DFT results

Within r2SCAN+rVV10, CsHfPS₅ (P-1) is found to have a Vzz(Cs) of -2.28 ×10²¹ V/m², a ηQ(Cs) of 0.37, a Cs quadrupolar coupling magnitude of 0.190 MHz, a highest Cs NQR frequency of 0.040 MHz, a Vzz(Hf) of 7.77 ×10²¹ V/m² and a ηQ(Hf) of 0.73. Rb2SiBrCl5 (I4mm) was studied in r2SCAN+rVV10, where its Vzz(Br) equals 37.8 ×10²¹ V/m², its ηQ(Br) equals 0.00, its Br quadrupolar coupling magnitude equals 282 MHz and its highest Br NQR frequency equals 141 MHz. BaRuZn2Ga (P4/mmm) was studied in r²SCAN, where its Vzz(Ga) equals -18.0 ×10²¹ V/m², its ηQ(Ga) equals 0.00, its Ga quadrupolar coupling magnitude equals 74.5 MHz and its highest Ga NQR frequency equals 37.2 MHz. Within r²SCAN, Tl₃Sc₃HfS₈ (R-3m) is found to have a Vzz(Tl) of -10.0 ×10²¹ V/m², a ηQ(Tl) of 0.02, a Vzz(Sc) of -0.48 ×10²¹ V/m², a ηQ(Sc) of 0.66, a Sc quadrupolar coupling magnitude of 2.58 MHz and a highest Sc NQR frequency of 0.527 MHz. Within r²SCAN, K₂In₂RuO₆ (C2/m) is found to have a Vzz(K) of -4.19 ×10²¹ V/m², a ηQ(K) of 0.11, a K quadrupolar coupling magnitude of 6.11 MHz, a highest K NQR frequency of 3.06 MHz, a Vzz(In) of 8.30 ×10²¹ V/m² and a ηQ(In) of 0.04. La₃SbS₅Cl₂ (Cc) was studied in r2SCAN+rVV10, where its Vzz(Sb) equals -24.4 ×10²¹ V/m², its ηQ(Sb) equals 0.24, its Sb quadrupolar coupling magnitude equals 321 MHz and its highest Sb NQR frequency equals 95.2 MHz. Na₃Cr₂ZrS₆ (C2/m) was studied in r²SCAN, where its Vzz(Cr) equals 2.93 ×10²¹ V/m², its ηQ(Cr) equals 0.12, its Cr quadrupolar coupling magnitude equals 10.6 MHz, its highest Cr NQR frequency equals 5.33 MHz, its Vzz(Zr) equals -3.66 ×10²¹ V/m² and its ηQ(Zr) equals 0.15. Within r²SCAN, AgGeS₂ (Pmn2₁) is found to have a Vzz(Ag) of -6.23 ×10²¹ V/m², a ηQ(Ag) of 0.58, a Vzz(Ge) of -12.3 ×10²¹ V/m², a ηQ(Ge) of 0.20, a Ge quadrupolar coupling magnitude of 58.3 MHz and a highest Ge NQR frequency of 9.69 MHz. Within r²SCAN, La₂Sn₃ (P4/mbm) is found to have a Vzz(La) of 9.31 ×10²¹ V/m², a ηQ(La) of 0.55, a La quadrupolar coupling magnitude of 46.4 MHz and a highest La NQR frequency of 9.63 MHz. Within r²SCAN, Ca₃ScMg₄ (P4/mmm) is found to have a Vzz(Sc) of 1.80 ×10²¹ V/m², a ηQ(Sc) of 0.00, a Sc quadrupolar coupling magnitude of 9.55 MHz and a highest Sc NQR frequency of 2.05 MHz. C₁₃H₁₁NOS (P2₁) was studied in r2SCAN+rVV10, where its Vzz(O) equals -13.6 ×10²¹ V/m², its ηQ(O) equals 0.36, its O quadrupolar coupling magnitude equals 8.42 MHz, its highest O NQR frequency equals 2.47 MHz, its Vzz(N) equals -5.92 ×10²¹ V/m² and its ηQ(N) equals 0.34. Within r²SCAN, Ca₃C₃Te (P-6m2) is found to have a Vzz(Te) of 11.9 ×10²¹ V/m² and a ηQ(Te) of 0.00. Within r²SCAN, LaRhPdSn2 (P4/nmm) is found to have a Vzz(Pd) of -1.48 ×10²¹ V/m², a ηQ(Pd) of 0.00, a Pd quadrupolar coupling magnitude of 23.6 MHz and a highest Pd NQR frequency of 7.07 MHz. Rb2PbBe2F8 (R-3m) was studied in r²SCAN, where its Vzz(Rb) equals -3.39 ×10²¹ V/m², its ηQ(Rb) equals 0.00, its Rb quadrupolar coupling magnitude equals 10.9 MHz, its highest Rb NQR frequency equals 5.47 MHz, its Vzz(Pb) equals -15.9 ×10²¹ V/m² and its ηQ(Pb) equals 0.00. SrRhIrB2 (I-4m2) was studied in r²SCAN, where its Vzz(Sr) equals -8.74 ×10²¹ V/m², its ηQ(Sr) equals 0.00, its Sr quadrupolar coupling magnitude equals 64.5 MHz, its highest Sr NQR frequency equals 10.7 MHz, its Vzz(Rh) equals 10.2 ×10²¹ V/m² and its ηQ(Rh) equals 0.00. Sc₂Pd₄GaSn (R-3m) was studied in r²SCAN, where its Vzz(Sc) equals 0.57 ×10²¹ V/m², its ηQ(Sc) equals 0.00, its Sc quadrupolar coupling magnitude equals 3.02 MHz, its highest Sc NQR frequency equals 0.647 MHz, its Vzz(Ga) equals -1.44 ×10²¹ V/m² and its ηQ(Ga) equals 0.00.